DFT results

[HSE06] monoclinic HfO2, nearest-neighbor N_O–Ti_Hf pair, charge +2, spin 1/2, on the O site with 3 Hf at a mean 2.08 Å, about C1 symmetry, nucleus: Hf with 7 O at 2.02 to 2.25 Å, 3.04 Å from the atom with the most spin (remark: hardly checked against measurements for such a metal; the isotropic part lacks core polarization): ¹⁷⁷Hf isotropic hyperfine parameter a_iso = 29.5 MHz, ¹⁷⁷Hf dipolar HFC A_dip (A∥ = A_iso + 2A_dip) = 2.80 MHz